* Cu3Au-type Pt₃Ti, -3% axial strain along [110] at fixed cross-section: DFT-HSE06 calculated band-gap energy 0.00 eV
* Mg₂SSe₃Zn₂ (No. 113): DFT-PBEsol calculated band-gap energy 1.92 eV